DFT results

* TaB (Cmcm, no. 63), +0.5% biaxial strain in the (001) plane: r2SCAN average DOS within approximately ±0.2 eV of the Fermi level 0.201 states/eV per atom, Fermi-surface average of vF 6.883 10⁵ m/s, strain energy 1.043 meV per atom, direction-averaged in-plane stress σip (positive for tension) 3.087 GPa
* ScAl6BN8 (P3m1, no. 156): PET-OMat-S (machine-learned potential) volume 10.6 Å³/atom
* Ag4WO5 (I4/m), -2% biaxial strain in the (001) plane: PET-OMat-S (machine-learned potential) volume 14.3 Å³/atom
* ScHfAu4Si2 (Amm2, no. 38), -0.8% biaxial strain in the (001) plane: r2SCAN-L average DOS within approximately ±0.2 eV of the Fermi level 0.275 states/eV per atom
* TiSn3S8 (P3m1), -1% uniaxial strain along [1-100]: HSE06+D3(BJ) computed Eg (direct) 1.402 eV
* Cu4TiPbS4Se2 (Cm, no. 8): r2SCAN ΔEf -0.57 eV per atom
* rutile WO2 (P4_2/mnm, no. 136): RPA@r2SCAN (remark: doubtful: it includes the strain energy of another functional's geometry) ΔEf -1.90 eV per atom; vs measured: WO2 (P21/c): formation enthalpy -563 kJ/mol, or -1.95 eV/atom (298 K)
* YS2 (P2_1/c, no. 14): PET-OMat-S (machine-learned potential) (remark: without LO-TO splitting) highest Γ-point phonon frequency 367 cm-1